Simulation summary

[r²SCAN] A15 OsNb3: elongation of the Wulff shape = 1, equilibrium morphology flatness = 1, weighted surface energy of the Wulff shape = 2.875 J/m2, ΔEf (5 nm particle) = 0.064 eV atom⁻¹, Wadell sphericity of the Wulff polyhedron = 0.99
[r²SCAN] MgTi5N6 in C2/m: elongation of the Wulff shape = 1, equilibrium morphology flatness = 1, weighted surface energy of the Wulff shape = 1.445 J/m2, ΔEf (5 nm particle) = -1.707 eV atom⁻¹, Wadell sphericity of the Wulff polyhedron = 0.81
[r²SCAN] β-Zn2BaAs2: elongation of the Wulff shape = 1, equilibrium morphology flatness = 1.301, weighted surface energy of the Wulff shape = 0.48 J/m2, ΔEf (5 nm particle) = -0.717 eV atom⁻¹, Wadell sphericity of the Wulff polyhedron = 0.87
[r²SCAN] WC-type MoC: elongation of the Wulff shape = 1.18, equilibrium morphology flatness = 1, area fraction of the dominant facet family in the Wulff shape = 32.6 %, weighted surface energy of the Wulff shape = 3.50 J/m2, ΔEf (5 nm particle) = 0.126 eV atom⁻¹, Wadell sphericity of the Wulff polyhedron = 0.95